Computed values

GGA-PBEsol predicts that GaZnCuTi (space group Pmmm) has a density of states N(E) averaged over approximately E<sub>F</sub> ± 0.2 eV of 0.678 states/eV per atom, a ⟨v<sub>F</sub>⟩ of 3.727 10⁵ m/s, an isotropic shear modulus μ (Hill approximation) of 58.98 GPa, an isotropic Young's modulus in the Voigt–Reuss–Hill (VRH) scheme of 153.6 GPa, a free-carrier plasma energy averaged over all directions of 4.694 eV and an orientation-averaged ρλ product of 9.945 10⁻¹⁶ Ω m².
GGA-PBEsol gives Ga<sub>4</sub>InAs<sub>2</sub>Sb<sub>3</sub> (space group R3m) (-1.5% uniaxial strain parallel to [0001]) a density of states N(E) averaged over approximately E<sub>F</sub> ± 0.2 eV of 0.038 states/eV per atom, an elastic strain energy of 1.915 meV atom⁻¹ and a uniaxial stress (+ tensile, − compressive) of -1.489 GPa.
DFT-LDA gives ZnNiCoZr (space group F-43m) a density of states N(E) averaged over approximately E<sub>F</sub> ± 0.2 eV of 0.808 states/eV per atom and a ⟨v<sub>F</sub>⟩ of 3.235 10⁵ m/s.
rSCAN gives IrB<sub>2</sub> (space group Pmmn) a density of states N(E) averaged over approximately E<sub>F</sub> ± 0.2 eV of 0.263 states/eV per atom.
LAK predicts that Nb<sub>2</sub>CSb MAX phase (space group P6<sub>3</sub>/mmc) has a density of states N(E) averaged over approximately E<sub>F</sub> ± 0.2 eV of 0.526 states/eV per atom.
DFT-LDA predicts that SnAg<sub>4</sub>Ni (space group C2/m) (in the PdAg<sub>4</sub>Sn lattice) has a density of states N(E) averaged over approximately E<sub>F</sub> ± 0.2 eV of 0.441 states/eV per atom.
GGA-PBEsol predicts that CuPtSr (space group P-6m2) (in the SrPtZn lattice) has a density of states N(E) averaged over approximately E<sub>F</sub> ± 0.2 eV of 0.386 states/eV per atom, a ⟨v<sub>F</sub>⟩ of 6.608 10⁵ m/s, a free-carrier plasma energy averaged over all directions of 4.491 eV, an ab-plane unscreened plasma frequency of 4.982 eV, an intraband plasma energy for polarisation parallel to the c axis of 3.298 eV and an orientation-averaged ρλ product of 17.16 10⁻¹⁶ Ω m².
GGA-PBEsol predicts that YNi4Ga (space group Cmmm) (on the lattice of YNi4Si) has a density of states N(E) averaged over approximately E<sub>F</sub> ± 0.2 eV of 0.513 states/eV per atom.
HSE predicts that Ru<sub>3</sub>WMo<sub>4</sub> (space group I4/mmm) (in the Ta<sub>4</sub>WRu<sub>3</sub> lattice) has a density of states N(E) averaged over approximately E<sub>F</sub> ± 0.2 eV of 0.936 states/eV per atom.
GGA-PBEsol predicts that RuCoNiAl3 (space group P4mm) (+1% biaxial strain in the (001) plane) has a density of states N(E) averaged over approximately E<sub>F</sub> ± 0.2 eV of 0.407 states/eV per atom, a free-carrier plasma energy averaged over all directions of 4.054 eV, an ab-plane unscreened plasma frequency of 4.336 eV, an orientation-averaged ρλ product of 15.69 10⁻¹⁶ Ω m², an in-plane ρλ product of 13.08 10⁻¹⁶ Ω m² and a (ρλ)_c of 26.05 10⁻¹⁶ Ω m².
DFT-LDA gives Ru<sub>3</sub>Sc<sub>2</sub>Hf (space group P4/mmm) a density of states N(E) averaged over approximately E<sub>F</sub> ± 0.2 eV of 0.647 states/eV per atom.
HISS predicts that In<sub>5</sub>N<sub>2</sub>PAs<sub>2</sub> (space group R3m) has a density of states N(E) averaged over approximately E<sub>F</sub> ± 0.2 eV of 0.054 states/eV per atom.
LAK predicts that Si3C2Ge (space group Imm2) has a density of states N(E) averaged over approximately E<sub>F</sub> ± 0.2 eV of 0.122 states/eV per atom.
GGA-PBEsol predicts that Pd<sub>2</sub>Ni<sub>3</sub>Co (space group P2/m) has a density of states N(E) averaged over approximately E<sub>F</sub> ± 0.2 eV of 1.350 states/eV per atom, a spin polarization near E<sub>F</sub> of -75.00 %, an isotropic shear modulus μ (Hill approximation) of 81.50 GPa, an isotropic Young's modulus in the Voigt–Reuss–Hill (VRH) scheme of 217.3 GPa, a highest spin moment of any atom of 1.909 μ_B and a Poisson's ratio (Hill) of 0.333.
DFT-LDA predicts that PbSiGe<sub>2</sub> (space group C2/m) (+3% uniaxial strain parallel to [010]) has a density of states N(E) averaged over approximately E<sub>F</sub> ± 0.2 eV of 0.048 states/eV per atom, an elastic strain energy of 6.587 meV atom⁻¹ and a uniaxial stress (+ tensile, − compressive) of 2.808 GPa.
r²SCAN+SOC gives Ru<sub>4</sub>MoTi<sub>3</sub> (space group P4/mmm) a density of states N(E) averaged over approximately E<sub>F</sub> ± 0.2 eV of 0.509 states/eV per atom.
HSE gives Bi<sub>2</sub>TlIn (space group I-42d) a density of states N(E) averaged over approximately E<sub>F</sub> ± 0.2 eV of 0.082 states/eV per atom.
GGA-PBEsol predicts that LaGe5 (space group Immm) (+0.75% biaxial strain in the (100) plane) has a density of states N(E) averaged over approximately E<sub>F</sub> ± 0.2 eV of 0.434 states/eV per atom, an elastic strain energy of 0.981 meV atom⁻¹ and a mean in-plane stress (negative in compression) of 1.015 GPa.
BEEF-vdW predicts that Ti<sub>3</sub>Ta<sub>2</sub>CN<sub>4</sub> (space group P-6m2) has a density of states N(E) averaged over approximately E<sub>F</sub> ± 0.2 eV of 0.850 states/eV per atom and a highest spin moment of any atom of 0.000 μ_B.
r²SCAN gives SrIrGe3 (space group I4mm) a density of states N(E) averaged over approximately E<sub>F</sub> ± 0.2 eV of 0.332 states/eV per atom, a free-carrier plasma energy averaged over all directions of 4.082 eV, an ab-plane unscreened plasma frequency of 3.720 eV, an intraband plasma energy for polarisation parallel to the c axis of 4.723 eV, an orientation-averaged ρλ product of 19.74 10⁻¹⁶ Ω m² and an in-plane ρλ product of 24.46 10⁻¹⁶ Ω m².
r²SCAN+D3(BJ)+SOC gives Pd3WS3Se2 (space group Cm) (remark: doubtful: the average over energy may be far from the value at the Fermi level itself, and can even change the other way) a density of states N(E) averaged over approximately E<sub>F</sub> ± 0.2 eV of 0.418 states/eV per atom.
WC predicts that Al<sub>3</sub>CuAgNiZr<sub>3</sub> (space group P-6) has a density of states N(E) averaged over approximately E<sub>F</sub> ± 0.2 eV of 0.543 states/eV per atom.
GGA-PBEsol predicts that HfGeAs (space group P4/nmm) has a density of states N(E) averaged over approximately E<sub>F</sub> ± 0.2 eV of 0.342 states/eV per atom, an isotropic shear modulus μ (Hill approximation) of 78.88 GPa, an isotropic Young's modulus in the Voigt–Reuss–Hill (VRH) scheme of 195.6 GPa, an elastic stiffness coefficient c<sub>11</sub> of 234.3 GPa, an elastic stiffness coefficient c<sub>12</sub> of 75.84 GPa and an elastic stiffness coefficient c<sub>13</sub> of 64.50 GPa.
GGA-PBEsol gives Cr<sub>5</sub>Ta<sub>3</sub> (space group P4/mmm) a density of states N(E) averaged over approximately E<sub>F</sub> ± 0.2 eV of 0.612 states/eV per atom, an isotropic shear modulus μ (Hill approximation) of 85.41 GPa, an isotropic Young's modulus in the Voigt–Reuss–Hill (VRH) scheme of 229.4 GPa, an elastic stiffness coefficient c<sub>11</sub> of 425.6 GPa, an elastic stiffness coefficient c<sub>12</sub> of 147.3 GPa and an elastic stiffness coefficient c<sub>13</sub> of 162.0 GPa.
r²SCAN+rVV10 gives Ni<sub>3</sub>MgS<sub>4</sub> (space group P-43m) (under +3% shear between [001] and [110]) a density of states N(E) averaged over approximately E<sub>F</sub> ± 0.2 eV of 0.779 states/eV per atom, an elastic strain energy of 1.225 meV atom⁻¹ and a τ<sub>shear</sub> of 0.756 GPa.
OFR2 predicts that Ni<sub>2</sub>ReTi<sub>3</sub> (space group P4/mmm) has a density of states N(E) averaged over approximately E<sub>F</sub> ± 0.2 eV of 1.051 states/eV per atom.
r²SCAN+SOC gives Pd<sub>2</sub>YLa (space group P4/mmm) (in the LaYAg<sub>2</sub> lattice) a density of states N(E) averaged over approximately E<sub>F</sub> ± 0.2 eV of 0.763 states/eV per atom and a ⟨v<sub>F</sub>⟩ of 4.869 10⁵ m/s.
WC predicts that TaMo4N5 (space group Amm2) has a density of states N(E) averaged over approximately E<sub>F</sub> ± 0.2 eV of 0.487 states/eV per atom.
r²SCAN+SOC gives Pt<sub>2</sub>PdCoN (space group P4/mmm) a density of states N(E) averaged over approximately E<sub>F</sub> ± 0.2 eV of 0.754 states/eV per atom, a highest spin moment of any atom of 1.975 μ_B and a largest absolute orbital contribution to an atom's magnetic moment of 0.084 μ_B.
r²SCAN gives CaIrRuSi2 (space group I-4m2) (on the lattice of CaIrRuGe2) a density of states N(E) averaged over approximately E<sub>F</sub> ± 0.2 eV of 0.449 states/eV per atom.
optB86b-vdW predicts that Pt<sub>2</sub>CaBP (space group I4mm) has a density of states N(E) averaged over approximately E<sub>F</sub> ± 0.2 eV of 0.439 states/eV per atom.
HSE gives SnAlTa<sub>6</sub> (space group Pm-3) (in the Ta<sub>6</sub>AlGe lattice) a density of states N(E) averaged over approximately E<sub>F</sub> ± 0.2 eV of 1.091 states/eV per atom.